At the r2SCAN meta-GGA level, a neutral Li interstitial in Li2VF6 (P42/mnm) (36-atom cell) shows a largest shift of a host atom of 0.224 Å.
According to HSE06 hybrid DFT, a neutral Zn self-interstitial in trigonal CdZn7S6Te2 (P3m1) (48-atom supercell) has a largest shift of a host atom of 0.273 Å.
According to GGA-PBEsol, a neutral Mn self-interstitial in orthorhombic MnSn4 (Fmmm) (30-atom supercell) has a largest shift of a host atom of 0.100 Å.
At the r2SCAN meta-GGA level, neutral interstitial H in rhombohedral GaGeSb (R-3m) (24-atom supercell) shows a largest shift of a host atom of 0.799 Å.
According to r2SCAN meta-GGA, neutral interstitial Cu in monoclinic Sc3GaAl4N8 (Cm) (32-atom supercell) has a largest shift of a host atom of 0.585 Å.
At the r2SCAN meta-GGA level, a neutral vacancy on the O sublattice (5-fold site) in monoclinic Ac2CoSnO6 (C2/m) (30-atom supercell) (remark: not the ground state) shows a largest shift of a host atom of 0.323 Å.
According to r2SCAN meta-GGA, neutral interstitial H in tetragonal MoMnCo2 (P4/mmm) (32-atom supercell) (remark: doubtful) has a largest shift of a host atom of 0.045 Å.
According to r2SCAN meta-GGA, a neutral vacancy on the Al sublattice (site 5 of 5) in monoclinic Ni2Al9 (P21/c) (44-atom supercell) has a largest shift of a host atom of 0.186 Å.
According to r2SCAN meta-GGA, neutral interstitial C in hexagonal Ni7B3 (P63mc) (40-atom supercell) has a largest shift of a host atom of 0.082 Å.
According to r2SCAN meta-GGA, neutral interstitial O in monoclinic ordered Sn0.375Si0.625 (Pm) (32-atom supercell) has a largest shift of a host atom of 0.435 Å.
At the r2SCAN meta-GGA level, a neutral Ni self-interstitial in orthorhombic RuNiAl12 (Amm2) (28-atom supercell) shows a largest shift of a host atom of 0.591 Å.
At the HSE06 hybrid DFT level, a neutral Ge-on-C antisite (site 1 of 3) in monoclinic GeSi2C3 (Cm) (54-atom supercell) shows a largest shift of a host atom of 0.341 Å.
At the r2SCAN meta-GGA level, a neutral C self-interstitial in trigonal Hf6CN (P-31c) (32-atom supercell) shows a largest shift of a host atom of 0.068 Å.
According to r2SCAN meta-GGA, a neutral vacancy on the Hf sublattice (15-fold site) in orthorhombic Hf3Co (Cmcm) (24-atom supercell) has a largest shift of a host atom of 0.099 Å.
According to r2SCAN meta-GGA, a neutral vacancy on the Ga sublattice (site 4 of 4) in monoclinic Ga2Al2N3As (Cm) (32-atom supercell) has a largest shift of a host atom of 0.742 Å.
At the r2SCAN meta-GGA level, a neutral Au self-interstitial in trigonal Y3Pt2Au3 (P31m) (24-atom supercell) shows a largest shift of a host atom of 0.363 Å.
At the r2SCAN meta-GGA level, a neutral C interstitial in Si6CGe5 (Pm) (24-atom cell) shows a largest shift of a host atom of 0.665 Å.
According to r2SCAN meta-GGA, a neutral C interstitial in Cu7Zn (Fm-3m) (32-atom cell) has a largest shift of a host atom of 0.112 Å.
According to r2SCAN meta-GGA, a neutral Ta interstitial in Ta2Ni5 (C2/c) (28-atom cell) has a largest shift of a host atom of 0.511 Å.
At the r2SCAN meta-GGA level, neutral interstitial H in rhombohedral Sr2TlSbO6 (R-3) (30-atom supercell) shows a largest shift of a host atom of 0.583 Å.
At the r2SCAN meta-GGA level, a neutral F self-interstitial in tetragonal ordered Sr0.75Ca0.25F2 (I4/mmm) (48-atom supercell) shows a largest shift of a host atom of 0.083 Å.
According to r2SCAN meta-GGA, a neutral vacancy on the Rb sublattice in tetragonal RbZn4As3 (P4/mmm) (32-atom supercell) has a largest shift of a host atom of 0.081 Å.
At the r2SCAN meta-GGA level, neutral interstitial Cu in monoclinic ordered CdSe0.5Te0.5 (Pm) (24-atom supercell) shows a largest shift of a host atom of 0.210 Å.
At the r2SCAN meta-GGA level, a neutral Cl self-interstitial in triclinic RbCrCl3 (P-1) (30-atom supercell) (remark: not the ground state) shows a largest shift of a host atom of 1.121 Å.